Simulation summary

Si(100)-(2×1), with one H on each dimer atom, reaction Si-H* + Mo(NtBu)2(NMe2)2 → Si-Mo(NtBu)2(NMe2)* + HNMe2 (ligand exchange on a hydrogen-ended surface), 1.18 nm² cell by r2SCAN+rVV10 -> d(Mo-Si) of the new bond, product 2.62 Å
4H-SiC(0001), with one H on each top Si atom, reaction Si-H* + MoO2Cl2 → Si-MoO2Cl* + HCl, 0.98 nm² cell by r2SCAN+rVV10 (remark: on the hexagonally stacked one of this polytype's two terraces) -> d(Mo–Si) of the new bond in the product 2.69 Å